DFT results

HSE predicts that a B atom on the Ge dangling-bond site, back-bonded to two Ge and one O, near the HfO₂/Ge(001) interface (distance from interface 2 0.3 Å, within Ge, underside (001) face adjoining HfO₂) (remark: one site in one model; not checked against measurements) has a passivation reaction energy (negative if exothermic) exchanging atoms with α-rhombohedral B and Ge (Fermi level at mid-gap of Ge) of 0.15 eV.